TASK predicts that interstitial hydrogen near the interface between amorphous HfO2 and the underlying amorphous InGa3Zn2O8 (amorphous InGa3Zn2O8 layer, 4.9 Å away from interface 1, bonded to 1 oxygen when the charge is +1, and to 1 gallium and 1 zinc when it is -1) (remark: one site in one model; shallow levels aren't counted; its depth differs with its charge) has a q for E_VBM ≤ E_F ≤ E_CBM in a-InGa3Zn2O8 of 1 e.